Simulation summary

crystal & system & functional & remark & result \\
\hline
TiI4 on clean monoclinic HfO2(-111) & coverage 0.76 per nm², intact & r2SCAN+rVV10 & at best metastable, as a reacted form is lower in r2SCAN+rVV10 & surface deformation energy 2.05 eV; E$_{def}$(adsorbate) 2.43 eV; interaction energy between the distorted adsorbate and distorted surface -7.71 eV; nonlocal dispersion contribution to the adsorption energy -0.82 eV; change in zero-point energy upon adsorption 0.02 eV; ω$_{max}$ of the adsorbate (harmonic) 799 cm⁻¹ \\
NiCp2 adsorbed on bare C54-TiSi2(001) & intact molecule, surface coverage 0.64 nm^-2 & r2SCAN+rVV10 & partly dissociated, with a bond stretched by over 18%; the thin slab distorts; the surface is metastable, as it has a lower form; a bond of the surface opens & surface deformation energy 2.58 eV; interaction energy between the distorted adsorbate and distorted surface -9.85 eV \\
Ta(NMe2)5 adsorbed on Ge(100)-(2×1), with one OH and one H on each dimer, and every OH on the same side of the row & coverage 0.78 per nm², intact & r2SCAN+rVV10 & at best metastable, as a reacted form is lower in r2SCAN+rVV10 & surface deformation energy 0.12 eV; E$_{def}$(adsorbate) 0.75 eV; interaction energy between the distorted adsorbate and distorted surface -1.87 eV; nonlocal dispersion contribution to the adsorption energy -0.83 eV \\
trisilylamine adsorbed on fluorinated bixbyite Y2O3(111), with 3.1 bridging F per nm² & intact molecule, surface coverage 0.52 nm^-2 & r2SCAN+rVV10 & - & surface deformation energy 0.65 eV; E$_{def}$(adsorbate) 2.25 eV; interaction energy between the distorted adsorbate and distorted surface -4.44 eV; nonlocal dispersion contribution to the adsorption energy -0.47 eV \\